Computed values

CdIn2SiO6 (space group P4/mmm), at 4 GPa by MACE-MPA-0 (machine-learned potential) → V/N 11.9 Å3/atom
L1₀-ordered AgAu by PBE → V/N 17.8 Å3/atom